Computed values

Q: What does SevenNet-0 (machine-learned potential) give for trigonal InSnSb (space group P3m1) (uniaxial strain ∥ [0001]: +1.5%)?
A: The lowest zone-center optical phonon frequency (negative if imaginary) is 60.28 cm^-1.

Task: estimate the DFT-PBEsol result for orthorhombic MnFe$_{2}$ (space group Cmcm).
Answer: lowest zone-center optical phonon frequency (negative if imaginary) 170.9 cm^-1

Task: estimate the DFT-r2SCAN result for tetragonal PdAuAgSn (space group I-4m2).
Answer: lowest zone-center optical phonon frequency (negative if imaginary) 82.37 cm^-1

Task: estimate the DFT-PBEsol result for rhombohedral Ba$_{3}$Ca$_{3}$Bi$_{2}$SbH$_{3}$ (space group R32) (under an applied pressure of 2 GPa).
Answer: lowest zone-center optical phonon frequency (negative if imaginary) 42.16 cm^-1

Task: estimate the DFT-HSE06 result for rhombohedral Y$_{2}$In$_{2}$GaN$_{5}$ (space group R-3m) (ε$_{biax}$ = -1.5% in the (10-10) plane).
Answer: lowest zone-center optical phonon frequency (negative if imaginary) 36.75 cm^-1

Q: What does DFT-PBEsol give for CaAg (space group Cmcm)?
A: The lowest zone-center optical phonon frequency (negative if imaginary) is 78.76 cm^-1.

Task: estimate the vdW-DF2 result for orthorhombic AuF$_{2}$ (space group Cmce) (uniaxial strain ∥ [001]: -1%) (remark: doubtful: the differences between the cells may be largely numerical noise or rounding).
Answer: lowest zone-center optical phonon frequency (negative if imaginary) 47.69 cm^-1

Q: What does MACE-MPA-0 (machine-learned potential) give for tetragonal WPtCd (space group P4/nmm) (ε$_{biax}$ = -1.5% in the (001) plane)?
A: The lowest zone-center optical phonon frequency (negative if imaginary) is 25.10 cm^-1.

Measurements on Ca2SiO4 (β (larnite), P21/c) find a refractive index of 1.715 (at 589 nm). Measurements on Ca2SiO4 (β, P21/c) find a size of the birefringence of 0.016.
Q: What does DFT-PBEsol give for K2NiF4-type Ca$_{2}$SiO$_{4}$?
A: The lowest zone-center optical phonon frequency (negative if imaginary) is 193.2 cm^-1, the average high-frequency dielectric constant is 3.799, the zero-frequency electronic refractive index (directional average) is 1.949 and the n$_{e}$ − n$_{o}$ is 0.009.

Q: What does DFT-HSE06 give for PtCu3 (space group Pm-3m) (at 3 GPa)?
A: The lowest zone-center optical phonon frequency (negative if imaginary) is 143.0 cm^-1.

Task: estimate the DFT (LDA) result for tetragonal Mg$_{3}$RhAg$_{2}$ (space group P4/mmm).
Answer: lowest zone-center optical phonon frequency (negative if imaginary) 83.49 cm^-1

Q: What does DFT-r2SCAN give for wurtzite MgTe?
A: The lowest zone-center optical phonon frequency (negative if imaginary) is 41.64 cm^-1, the average high-frequency dielectric constant is 4.950, the zero-frequency electronic refractive index (directional average) is 2.225 and the n$_{e}$ − n$_{o}$ is 0.021.